First-principles data

With r²SCAN, we obtain for V3In [Cmcm] a density ρ of 7.11 g/cm^3, a cohesion energy of 4.09 eV per atom and a density of states at the Fermi energy of 0.654 per eV per atom.

With r2SCAN+rVV10, we obtain for Pb3Zn2S4 [R-3m] a density ρ of 6.86 g/cm^3, an energy above the lowest-energy combination of other phases of 255 meV atom⁻¹, a cohesion energy of 3.25 eV per atom and a density of states at the Fermi energy of 0.13 per eV per atom.

With r2SCAN+U, we obtain for LaCoInO5 [Pbam] a density ρ of 6.28 g/cm^3 and an energy above the lowest-energy combination of other phases of 240 meV atom⁻¹.

Calculations on SnMoO5 [P-1] with r2SCAN+rVV10 yield a density ρ of 5.98 g/cm^3, an energy above the lowest-energy combination of other phases of 50 meV atom⁻¹ and a cohesion energy of 5.37 eV per atom.

With r²SCAN, we obtain for K3Ta2TcO8F [Cmcm] a density ρ of 6.16 g/cm^3, an energy above the lowest-energy combination of other phases of 39 meV atom⁻¹ and a cohesion energy of 5.86 eV per atom.

With r²SCAN, we obtain for Ag2TiWO6 [Imma] (no spin) a density ρ of 6.81 g/cm^3 and a cohesion energy of 5.44 eV per atom.

Calculations on Rh2PdSi3 [P21/c] with r²SCAN yield a density ρ of 7.79 g/cm^3, an energy above the lowest-energy combination of other phases of -7 meV atom⁻¹ and a density of states at the Fermi energy of 0.18 per eV per atom.

With r2SCAN+U, we obtain for GaF [P4/nmm] a density ρ of 4.59 g/cm^3.

With r²SCAN, we obtain for Zn4HfN4 [Pbam] (no spin) a density ρ of 7.75 g/cm^3 and a cohesion energy of 3.95 eV per atom.

With r²SCAN, we obtain for MgF2 [P63/mmc] (no spin) a density ρ of 3.37 g/cm^3 and a cohesion energy of 4.58 eV per atom. Experimentally, MgF2 (P42/mnm) has a cohesive energy of 4.91 eV per atom (heats of formation). Experimentally, MgF2 (tetragonal, P42/mnm) has a density of 3.177 g/cm³ (single crystal, 298 K).

Calculations on MgSnSe [P3m1] with r2SCAN+rVV10 yield a density ρ of 4.15 g/cm^3, an energy above the lowest-energy combination of other phases of 185 meV atom⁻¹ and a cohesion energy of 3.46 eV per atom.

Calculations on CuCoAuSe3 [P-3m1] with r2SCAN+rVV10 yield a density ρ of 7.93 g/cm^3, an energy above the lowest-energy combination of other phases of 63 meV atom⁻¹, a cohesion energy of 3.71 eV per atom and a density of states at the Fermi energy of 0.36 per eV per atom.

With r2SCAN+rVV10, we obtain for La2S5 [Immm] a density ρ of 3.76 g/cm^3 and a cohesion energy of 4.96 eV per atom.

With r²SCAN, we obtain for Nb4B [Cmcm] a density ρ of 8.22 g/cm^3, an energy above the lowest-energy combination of other phases of 43 meV atom⁻¹, a cohesion energy of 6.70 eV per atom and a density of states at the Fermi energy of 0.68 per eV per atom.

With r²SCAN, we obtain for LaMoN3 [R3c] a density ρ of 7.00 g/cm^3, an energy above the lowest-energy combination of other phases of -7 meV atom⁻¹ and a cohesion energy of 5.88 eV per atom.

With r²SCAN, we obtain for YB3C3 [Pm-3n] a density ρ of 4.72 g/cm^3, an energy above the lowest-energy combination of other phases of 313 meV atom⁻¹ and a cohesion energy of 6.62 eV per atom.

With r²SCAN, we obtain for Ca2CuIn [I4/mcm] a density ρ of 4.01 g/cm^3, an energy above the lowest-energy combination of other phases of 62 meV atom⁻¹, a cohesion energy of 2.93 eV per atom and a density of states at the Fermi energy of 0.62 per eV per atom.

Calculations on Ag2OF [Pnna] with r²SCAN yield a density ρ of 7.21 g/cm^3, an energy above the lowest-energy combination of other phases of 0 meV atom⁻¹, a cohesion energy of 3.02 eV per atom and a density of states at the Fermi energy of 0.06 per eV per atom.

With r²SCAN, we obtain for Er2Mn2Fe15 [P63/mmc] a density ρ of 8.09 g/cm^3, an energy above the lowest-energy combination of other phases of 61 meV atom⁻¹ and a density of states at the Fermi energy of 0.81 per eV per atom.

Calculations on ZnGa2SiO6 [P21/c] with r²SCAN yield a density ρ of 5.29 g/cm^3, an energy above the lowest-energy combination of other phases of 67 meV atom⁻¹ and a cohesion energy of 5.13 eV per atom.

With r²SCAN, we obtain for Mg9Nb7O24 [R3] a density ρ of 4.74 g/cm^3, an energy above the lowest-energy combination of other phases of 90 meV atom⁻¹, a cohesion energy of 6.07 eV per atom and a density of states at the Fermi energy of 0.16 per eV per atom.

Calculations on GaNbMoO7 [Cm] with r2SCAN+rVV10 yield a density ρ of 4.77 g/cm^3, an energy above the lowest-energy combination of other phases of 147 meV atom⁻¹ and a cohesion energy of 5.84 eV per atom.

With r2SCAN+U, we obtain for Ca2MoO4 [Pbca] a density ρ of 4.31 g/cm^3 and an energy above the lowest-energy combination of other phases of 22 meV atom⁻¹.

With r2SCAN+rVV10, we obtain for Cu3P2 [P21/c] (no spin) a density ρ of 6.21 g/cm^3, a cohesion energy of 3.87 eV per atom and a density of states at the Fermi energy of 0.114 per eV per atom.

Calculations on Y3CuAs2O2 [Amm2] with r2SCAN+rVV10 yield a density ρ of 5.83 g/cm^3, an energy above the lowest-energy combination of other phases of 115 meV atom⁻¹, a cohesion energy of 5.91 eV per atom and a density of states at the Fermi energy of 0.14 per eV per atom.

With r2SCAN+U, we obtain for NiUO4 [I41md] a density ρ of 7.79 g/cm^3.

With r²SCAN, we obtain for Ti2O3 [Fddd] a density ρ of 4.52 g/cm^3, an energy above the lowest-energy combination of other phases of 45 meV atom⁻¹, a cohesion energy of 6.69 eV per atom and a density of states at the Fermi energy of 0.39 per eV per atom. In the lab, Ti2O3 (R-3c) shows a cohesive energy of 6.641 eV per atom (heats of formation). In the lab, Ti2O3 (hexagonal, R-3c) shows a density of 4.6 g/cm³ (theoretical density).

Calculations on CsMg(BF4)3 [R-3c] with r²SCAN yield a density ρ of 2.88 g/cm^3, an energy above the lowest-energy combination of other phases of 3 meV atom⁻¹ and a cohesion energy of 5.13 eV per atom.

Calculations on Co3C2 [P-3m1] with r²SCAN yield a density ρ of 6.42 g/cm^3, an energy above the lowest-energy combination of other phases of 40 meV atom⁻¹, a cohesion energy of 5.84 eV per atom and a density of states at the Fermi energy of 0.38 per eV per atom.

With r2SCAN+rVV10, we obtain for Cu4SnTe4 [P-1] a density ρ of 6.64 g/cm^3, an energy above the lowest-energy combination of other phases of 36 meV atom⁻¹, a cohesion energy of 3.43 eV per atom and a density of states at the Fermi energy of 0.31 per eV per atom.

With r²SCAN, we obtain for Y2Sc4Rh3B6 [P6/mmm] a density ρ of 5.92 g/cm^3, an energy above the lowest-energy combination of other phases of 107 meV atom⁻¹, a cohesion energy of 5.99 eV per atom and a density of states at the Fermi energy of 0.48 per eV per atom.

Calculations on Co2TiIn [P63/mmc] with r²SCAN yield a density ρ of 7.80 g/cm^3, an energy above the lowest-energy combination of other phases of 170 meV atom⁻¹, a cohesion energy of 4.23 eV per atom and a density of states at the Fermi energy of 0.59 per eV per atom.